Q: What does DFT (r2SCAN) give for BaSrYTaO₆ (Pc, no. 7)?
A: The magnetization M is 0.00 Bohr magnetons per atom.

Q: What does DFT (r2SCAN) give for ordered Mg₀.₆Cd₀.₄O (R-3m, no. 166)?
A: The enthalpy of formation is -2.23 eV/atom.